Computed values

transition-state theory on ωB97M-V//r2SCAN+rVV10 predicts that the reaction O-H* + Ru(EtCp)(dmpd) → O-Ru(EtCp)* + Hdmpd (Ru(EtCp)(dmpd) = (2,4-dimethylpentadienyl)(ethylcyclopentadienyl)ruthenium) at a full inhibitor layer of trimethoxy(propyl)silane (bound by Si(nPr)(OMe)3 + H* → SiC5H13O2* + CH4O; 2.8 per nm²) on amorphous SiO$_{2}$ with 4.1 OH/nm² (lateral cell area 1.45 nm², under 10 Pa of gas) (remark: not checked against measurements; from a constrained structure, not a true saddle; one patch of a glass that a learned potential made; the slab has a lower form; with estimated vibrations) has an E$_{a}$(from adsorbed state, 250 °C) in the Arrhenius rate law of 3.77 eV, a log10 of the first-order rate constant for reaction of the adsorbed species, in s⁻¹, at 250 °C of -23.0 and a log10 of the reactive uptake coefficient at 250 °C of -35.8.